First-principles data

r²SCAN run on amorphous In-Ga-Zn oxide (In:Ga:Zn = 1:2:1), Zn atom (bonded to 5 O; to 4 O without the defect; 3.34 Å from the defect) at interstitial H (charge -1; as H on metal; nearest metals Ga at 1.6 Å, Zn at 2.6 Å, Ga at 2.8 Å, Zn at 2.9 Å and In at 3.0 Å) (remark: not checked against measurements; a learned potential made the glass; usually not the lowest form at this charge; includes a lasting rearrangement of the glass; without the cell's charged background, about 0.2 eV higher per unit of positive charge; with the core hole its sign may differ) finished: initial-state Zn 1s binding-energy shift (relative to its element's mean in the defect-free film) = 0.39 eV, initial-state Zn 1s binding-energy shift (relative to the same atom without the defect) = -0.21 eV
r²SCAN+rVV10 run on bare IrO2(110), etch step *Ir + *OH + HF(g) → *Ir-F + H2O(g) (HF turning OH into H2O; once the site has reacted with 1 HF), 1.20 nm² cell (remark: not checked against measurements; the saddle covers only part of the step) finished: activation barrier (from the adsorbed state) = 0.12 eV, transition-state energy (relative to the separated reactants) = -1.10 eV
RPBE ΔSCF on r²SCAN+rVV10 geometries run on Ru(0001)-(2×2) with 0.25 ML of O in hcp sites, surface O atom (bonded to Ru, and to Si of the adsorbate; 0.9 Å above the adsorbate-free surface's top heavy atom) beside intact adsorbed SiH2, θ = 0.99 nm⁻² (remark: its lab check passed, but had no case like this; a bond of the surface opens) finished: core-level O 1s binding energy (from the Fermi level, calibrated to one measured line) = 529.07 eV
HSE06 run on monoclinic HfO2, complex of interstitial F and a Ti-for-Hf substitution (F_i–Ti_Hf), charge -2, spin 1/2, about C1 symmetry, nucleus: Hf with 7 O at 2.01 to 2.32 Å, 3.72 Å from the atom with the most spin (remark: hardly checked against measurements for such a metal; the isotropic part lacks core polarization) finished: isotropic ¹⁷⁷Hf hyperfine coupling a = 8.45 MHz, axial ¹⁷⁷Hf hyperfine coupling b (A∥ = a + 2b) = 0.48 MHz
PBEsol ΔSCF on r²SCAN geometries run on copper oxide (Cu2O) (space group #224), complex of a Na-for-Cu substitution and a Na-for-Cu substitution (NaCu–NaCu), charge 0, atom: Na with 4 O at 2.20 to 2.38 Å and 3 Cu at 2.64 to 2.79 Å, part of the defect (remark: such values missed their lab check, which had only other elements) finished: core-level Na 1s binding-energy shift (relative to Na on Cu's site at charge 0) = 0.10 eV
HSE06 on r²SCAN geometries run on amorphous In-Ga oxide (In:Ga = 3:1), O atom (bonded to 3 In and 1 Ga; 2.58 Å from the defect) at an O vacancy with one H 3.2 Å away (charge -1; as H on metal; the missing O was bonded to 4 In; the metals nearest to the vacant site are In at 1.8 Å, In at 1.8 Å, In at 2.4 Å, In at 3.8 Å and In at 3.8 Å) (remark: such values missed their lab check; a learned potential made the glass; metals trap two of the electrons, and in HSE06 such forms are almost never as stable as charge +1) finished: quadrupole coupling C_Q of ¹⁷O = -3.64 MHz
r²SCAN+rVV10 run on Zr(NMe2)4 adsorbed on clean Pd(111), coverage 0.95 × 10¹⁴ cm⁻², molecular state finished: net Bader charge on the adsorbate = 0.46 e, work function change on adsorption = -1.60 eV
r²SCAN+rVV10 run on Q³ α-cristobalite SiO2(101) surface (4.9 SiOH nm⁻²), band of the Si-O stretch of OH bonded to Si (the lower in wavenumber of 2 such; one mode per cell) at the reacting site before the step O-Mo(NMe2)3* → O-MoH(NMe2)2* + MeN=CH2 (earlier: Mo(NMe2)4 binds at O-H and loses NMe2 as HNMe2), in-plane cell area of 1.6 nm² (remark: such values missed their lab check in r2SCAN+rVV10) finished: harmonic wavenumber = 908 cm-1, harmonic wavenumber with D in place of H = 909 cm-1
HISS + one-dimensional multiphonon theory with HSE06 coupling run on B4 ZnO, As-for-O substitution (AsO), total magnetic moment 0 μB for q = +5 and 1 μB for q = +4, metastable configuration at q = +5 (remark: it has rearranged away from the named sites; one charge is never the lowest (negative U); the same atoms are lower as another defect; an unsure charge correction; one vibration describes it poorly; from an extrapolated curve; other routes probably dominate; such values missed their lab check badly, and real capture can be far faster) finished: direct multiphonon capture cross-section at 300 K (electron capture at charge +5) = 9.5e-15 cm²
r²SCAN run on monoclinic ZrO2 (space group P21/c), Nb on Zr's site next to interstitial H, charge +1, C1 symmetry, atom: the defect's H, with 1 O and 1 Nb as neighbours finished: bond angle O-H-Nb = 66 degrees, distance H···O (to the nearest acceptor that the O-H faces) = 1.95 Å, distance O···O (to the nearest acceptor that the O-H faces) = 2.59 Å, angle O-H···O (to the nearest acceptor that the O-H faces) = 121 degrees
r²SCAN run on Zn2SnO4 (P4122) with Si on 3.12% of the Zn sites (7.7×10²⁰ cm⁻³), periodic array of neutral dopants, site beside 4 O, at the undoped r2SCAN lattice, site symmetry 2, no spin-orbit coupling (remark: not checked against measurements; another form is close in energy, and other methods may prefer it) finished: band velocity relative to the undoped band's (corrected for the array's band folding, at the Fermi surface) = 0.99, spectral weight kept by the unfolded band (at the Fermi surface) = 95 %, share of the band on Si (at the Fermi surface) = 0.6 %, share of the band on the replaced atom before doping (at the Fermi surface) = 1.0 %
r²SCAN ΔSCF on HSE06 geometries run on As-terminated In0.5Ga0.5As(001) capped with Al2O3, As atom (bonded to 1 Ga at 2.48 Å, 1 As at 2.48 Å and 1 In at 2.63 Å; 1.4 Å from the defect's centre; 1.0 Å into the In0.5Ga0.5As from the interface) at an As dangling bond (backed by one As, one Ga and one In) with added F (charge -2; at the interface) in a stack (remark: atoms' shifts narrowly missed their lab check; one small model of the interface; the alloy is an ordered stand-in; the passivant doesn't stay bonded at the defect; the defect has rebonded away from its first site) finished: core-level As 3d binding-energy shift (relative to the mean line inside the In0.5Ga0.5As without the defect) = -0.47 eV
HISS run on V_C near the polar-face nitrided SiO2–4H-SiC interface, 0.8 Å into the 4H-SiC from interface 2, the C face, (000-1), of 4H-SiC against nitrided SiO2, at a site bonded to 1 O + 3 Si (remark: one site in one model; the same calculation in HSE06 missed its lab check) finished: effective correlation energy U (charge 0) = 2.72 eV, effective correlation energy U (charge -1) = 0.16 eV
B3LYP-D4/C-PCM run on aqueous cleavage of the Ge-Ge bond of GeH(GeH3)2-GeH3 (a cluster model of germanium) by acid hydrolysis with H3O⁺, microsolvated by 3 additional H2O, c(etchant) = 1 mol/L, dissociative path (remark: this method missed its lab check; ωB97M-V's barriers for Ge and SiGe are far above those from measured etch rates) finished: Gibbs energy rise at 25 °C (between the two points that set ωB97M-V's barrier) = 188.7 kJ/mol
r²SCAN run on non-crystalline Ga-Zn oxide of metal composition Ga:Zn = 5:1, O atom (bonded to 2 Ga and 1 Zn; 2.63 Å from the defect) at an O vacancy (charge 0; the missing O was bonded to 2 Ga and 1 Zn; nearest metals Ga at 1.4 Å, Ga at 1.6 Å, Zn at 2.3 Å, Ga at 2.8 Å and Ga at 3.2 Å) (remark: such values missed their lab check; a learned potential made the glass) finished: quadrupole coupling C_Q of ¹⁷O = 5.83 MHz, field-gradient asymmetry η = 0.56
r²SCAN run on amorphous phase of In-Ga-Zn-O with 1:1:2 cation stoichiometry, Zn atom (bonded to 4 O; 2.09 Å from the defect) at an O vacancy (charge 0; the missing O was bonded to 1 Ga and 2 Zn; nearest metals Zn at 1.6 Å, Ga at 1.6 Å, Zn at 2.1 Å, Zn at 3.3 Å and Ga at 3.3 Å) (remark: such values missed their lab check; a learned potential made the glass; includes a lasting rearrangement of the glass) finished: quadrupole coupling C_Q of ⁶⁷Zn = 25.9 MHz, field-gradient asymmetry η = 0.39
r²SCAN with semicore states run on amorphous In-Ga oxide (In:Ga = 2:1), In atom (bonded to 6 O at 2.10 to 2.33 Å), defect-free, quenched sample 6 (remark: such values missed their lab check, which had only other elements; a learned potential made the glass) finished: quadrupole coupling C_Q of ¹¹⁵In = 157 MHz
LC-ωPBE-D3(BJ)/SMD//B3LYP-D4 run on the aqueous reaction H3PO4 + Hf(OH)3(NHHfF3) → P(O)(OH)2(OHfF3) + Hf(OH)3(NH2), undissociated molecules at 1 mol/L in pure water, no explicit solvent (remark: checked against only a few measurements) finished: Gibbs energy of reaction at 25 °C = -71.2 kJ/mol
RPBE run on single gold atom on the (0001) face of hafnium (remark: the same calculation in r2SCAN+rVV10 missed its lab check on metal adatoms; the slab's magnetism may be an artefact) finished: adsorption energy from the free atom (negative if bound) = -3.906 eV
HSE06 run on an O vacancy with added S near the interface of amorphous Al2O3 on amorphous InGaZn4O7, 0.1 Å into the amorphous Al2O3 from interface 1 (remark: one site in one model; a metastable level; the defect moves or rebonds away from this site; its depth differs with its charge; this method missed its lab check) finished: transition level above valence band of amorphous InGaZn4O7 (+6/+4) = 1.05 eV
r²SCAN run on orthorhombic (oIII, Pca2_1) HfO2 with 3.12% of its oxygen sites left vacant without charge compensation, (111) film, 0% biaxial, Hf32O62 cell, uniform switching via Pbcm (O across cation planes) (remark: the same calculation in r2SCAN+rVV10 missed its lab check; real films switch at far lower fields) finished: intrinsic coercive field from the path's steepest slope (forward) = 17.6 MV/cm, intrinsic coercive field from the path's steepest slope (backward) = 17.6 MV/cm
r²SCAN run on added In atom in a-Ru70Ta30, inserted into the largest voids, then relaxed, average over sites (remark: a learned potential made the glass) finished: Bader charge of In (at rest) = 0.23 e, Bader volume of In (at rest) = 15.5 Å³, magnetic moment of In (at rest) = 0 μB, distance from In to its nearest atom (at rest) = 2.61 Å
HSE06 run on cubic Y2O3 (space group Ia-3), Ti on Y's site, charge +2, spin 1/2, on the Y site with 6 O at a mean 2.28 Å, about C1 symmetry, nucleus: O with 1 Ti at 1.90 Å and 3 Y at 2.40 to 2.54 Å, 2.83 Å from the atom with the most spin finished: net p spin on the atom (in its PAW sphere) = 0.045 electrons
HSE06 run on θ-Al2O3 (space group C2/m), F on O's site next to Hf on Al's site, charge -1, spin 1/2, on the O site with 3 Al at a mean 1.83 Å and the Al site with 6 O at a mean 1.93 Å, about C1 symmetry, nucleus: Hf with 5 O at 2.07 to 2.38 Å and 1 F at 2.20 Å, part of the defect and with the most spin (remark: hardly checked against measurements for such a metal; the orbital term is left out, and may be large; the isotropic part lacks core polarization) finished: principal ¹⁷⁷Hf hyperfine value (smallest in size) = -1.22 MHz, principal ¹⁷⁷Hf hyperfine value (middle in size) = 32.0 MHz, principal ¹⁷⁷Hf hyperfine value (largest in size) = 55.5 MHz
RPBE run on L12 Al3Sc(111) / 7 atomic planes of N-terminated rock-salt TaN(111) / L12 Al3Sc(111) junction, bottom layer first, near-coincidence cell with 4, 13 and 4 surface unit cells, strain no more than 2.1%, twist angles between neighbouring crystals' close-packed directions θ1 = 14°, θ2 = 14°, parallel lead orientations (no twin) (remark: the same calculation in r2SCAN missed its lab check; an idealized interface) finished: work of adhesion (between the lower Al3Sc and the TaN) = 1.11 J/m²
harmonic transition-state theory on r²SCAN+rVV10//rev-vdW-DF2 run on RhF6(ads) → RhF5(ads) + F(ads) on Rh(111) at a CH3 precoverage of 6.0 nm⁻², in-plane cell area 1.01 nm² (remark: the same calculation in rev-vdW-DF2 missed its lab check on clean surfaces' barriers; the search may have missed a lower arrangement of the layer; any barrier to entering the layer is left out; the slab's lower magnetic state isn't used; may be too fast, as any rise to the separated fragments isn't counted) finished: log10 of the reaction probability per collision from the gas (300 °C, if the layer doesn't block it) = 0.0
ωB97M-V/SMD//B3LYP-D4 run on H2O2 + F⁻ (aq) oxidation of the Si–C bond of the SiC or SiCO cluster model Si(OH)2F–CH2SiH3, 3 extra waters included explicitly, relative to the preassociated etchant at 1 M, multistep oxidation path (remark: this method missed its lab check) finished: Gibbs energy of the reactant complex relative to the separated reactants (25 °C) = 7.7 kJ/mol, Gibbs energy of the first transition state relative to the separated reactants (Si-O forms and H transfer, 25 °C) = 47.5 kJ/mol, Gibbs energy of the intermediate relative to the separated reactants (adduct, 25 °C) = 38.9 kJ/mol, Gibbs energy of the product complex relative to the separated reactants (25 °C) = -297.3 kJ/mol
PBEsol run on clean Ge(001)-(2×1) surface, band of the twist of SiH2 bonded to C and Ge (mixed with the rock of CH3 bonded to Si; one mode per cell) at the reacting site after the step SiH3CH3(g) → SiH2CH3* + H* (at the two atoms of one dimer (bare Ge and bare Ge)), in-plane cell area of 2.6 nm² (remark: not checked against measurements; the product may have lower forms) finished: infrared intensity (per cell, field normal to the surface) = 0.0 km/mol
r²SCAN run on amorphous In-Ga-Zn oxide (In:Ga:Zn = 2:3:1), O atom (bonded to 3 In and 1 Ga; to 2 In and 1 Ga without the defect; 2.63 Å from the defect) at an O vacancy holding one H (charge +1; as H on metal; the missing O was bonded to 1 In, 2 Ga and 1 Zn; nearest metals Ga at 1.8 Å, Zn at 2.2 Å, In at 2.4 Å, Ga at 3.1 Å and Zn at 3.5 Å) (remark: not checked against measurements; a learned potential made the glass; includes a lasting rearrangement of the glass; without the cell's charged background, about 0.2 eV higher per unit of positive charge; with the core hole its sign may differ) finished: initial-state O 1s binding-energy shift (relative to its element's mean in the defect-free film) = 0.22 eV, initial-state O 1s binding-energy shift (relative to the same atom without the defect) = -0.14 eV
RPBE//rev-vdW-DF2 run on step MoO(OH)Cl2* + H* → MoOCl2* + H2O* on Mo5Si3(110) with Si termination (remark: this method puts whole depositions too far uphill; a bond is so stretched that an adsorbate may be little more than its pieces) finished: reaction energy (each species adsorbed separately) = 0.99 eV
LC-ωPBE-D3(BJ)/SMD//B3LYP-D4 run on Ge–O bond breaking by H3PO4(aq) in the oxide of SiGe modeled as a Ge(OH)3-OSiH3 cluster, 2 additional explicit water molecules, 1 M etchant, associative mechanism (remark: this method missed its lab check; the change with temperature is unreliable) finished: log10 of the Eyring rate per bond in s⁻¹ (80 °C, 1 mol/L of etchant) = 4.8, log10 of the Eyring rate per bond in s⁻¹ (160 °C, 1 mol/L of etchant) = 4.3
binary-encounter-Bethe (BEB) theory on G0W0 levels//ωB97X-D3(BJ) run on gaseous ScCl3(OH2), name: aquatrichloroscandium (remark: not checked against measurements) finished: peak total electron-impact ionization cross section = 16.4 Å², electron energy at the peak of the ionization cross section = 70 eV